Compound	Space group	Case	Functional	Remark	Result
Hg$_{3}$SSe$_{2}$	P3m1, no. 156	uniaxial strain ε = +2% along [0001]	MACE-MPA-0 (machine-learned potential)	-	volume 30.0 Å³/atom
MnPt$_{2}$Li	Fm$\bar{3}$m, no. 225	-	PBEsol+SOC	not the ground state	net moment 1.03 μB/atom
MgZn$_{2}$O$_{3}$	P$\bar{3}$m1, no. 164	+1.6% (0001) biaxial strain	rigid-ion Morse (force field)	-	volume 9.4 Å³/atom
SrPtGa$_{2}$Si	I4mm, no. 107	pressure: 5 GPa	DFT-LDA	-	density of states within about 0.2 eV of the Fermi level 0.384 states/eV per atom
MoCo$_{4}$Pt	F$\bar{4}$3m, no. 216	+1% (001) biaxial strain	DFT (PBEsol)	-	density 12.45 g/cm³; mean distance to the nearest neighbour 2.436 Å; shortest distance from Mo to its first shell of neighbours 2.690 Å; longest distance from Mo to its first shell of neighbours 2.836 Å; strain normal to the (001) plane -0.802 %
RuW$_{3}$Ni$_{2}$Ag$_{2}$Al$_{8}$	Fmmm, no. 69	lattice fixed to that of RuW$_{3}$Ni$_{2}$Cu$_{2}$Al$_{8}$	DFT-LDA	-	density of states within about 0.4 eV of the Fermi level 0.433 states/eV per atom
Cd$_{6}$S$_{2}$SeTe$_{3}$	C2/m, no. 12	-	r2SCAN meta-GGA	-	density 6.730 g/cm³; mean distance to the nearest neighbour 2.844 Å; lattice constant a 7.109 Å; lattice constant b 12.31 Å; lattice constant c 7.169 Å; β of the conventional cell 109.3 °
Ge$_{2}$SeTe	Cm, no. 8	+1.5% (001) biaxial strain	r2SCAN meta-GGA	-	volume 26.3 Å³/atom
Cd$_{7}$ZnSeTe$_{7}$	R3m, no. 160	-1% (0001) biaxial strain	r2SCAN meta-GGA	-	volume 33.2 Å³/atom
IrRhPb$_{4}$	P4/mmm, no. 123	-	r2SCAN meta-GGA	-	volume 24.3 Å³/atom
Mn$_{2}$MoS$_{2}$Se$_{4}$	P3m1, no. 156	-	r2SCAN meta-GGA	-	density of states within about 0.2 eV of the Fermi level 0.217 states/eV per atom; spin polarisation near the Fermi level 96.97 %; largest spin moment on one atom 3.414 μB
KGaS2	C2	-	DFT (PBEsol)	-	volume 30.0 Å³/atom
Mg$_{4}$ZnS$_{5}$	R$\bar{3}$m, no. 166	-	PET-MAD-S 1.6 (machine-learned potential)	-	volume 17.4 Å³/atom
S8O	Pca21	at 8 GPa	DFT-LDA	-	calculated band gap 1.62 eV
MnGaSn	I4/mmm	spins alternating (100) planes	r2SCAN meta-GGA	-	volume 18.9 Å³/atom
VTiTaSi$_{3}$	Imm2, no. 44	-	r2SCAN meta-GGA	-	energy of formation -0.16 eV/atom